First-principles data

According to HSE06, GaIr3La2Si4 [P-4m2] (under 6 GPa) has a computed band-gap energy of 0.00 eV.

According to MS-PBEl, Ti3Mo4 [I4/mmm] (-0.8% biaxial strain in the (001) plane) has a computed band-gap energy of 0.00 eV.

At the r²SCAN level, CeNa2N2 [P-3m1] shows a computed band-gap energy of 1.49 eV.

According to SOGGA11-X, Pd4Te3SeBr8 [Cm] (on the lattice of Pd4Te3SeI8) has a computed band-gap energy of 2.67 eV.

According to r²SCAN, Y2IrPd3 [R-3m] has a computed band-gap energy of 0.00 eV.

At the HISS level, Y5O7 [C2/m] (uniaxial [010] strain of +3%) shows a computed band-gap energy of 0.00 eV.

At the HSE06 level, Li3AuZn [C2/c] shows a computed band-gap energy of 0.00 eV.

At the HSE06+D3(BJ) level, ordered Hf0.5Zr0.5S1.25Te0.75 [Pm] (uniaxial [001] strain of -1.2%) shows a computed band-gap energy of 0.00 eV.

At the HSE06 level, Cu2PdMg4 [R-3m] shows a computed band-gap energy of 0.00 eV.

According to LMBJ, PbMg2Se2Te [Cmc21] has a computed band-gap energy of 2.22 eV.

According to HSE06, Sc2Ge2O7 (scandium pyrogermanate) [C2/c] has a computed band-gap energy of 6.28 eV.

According to HSE06, CO [F-43m] has a computed band-gap energy of 0.00 eV.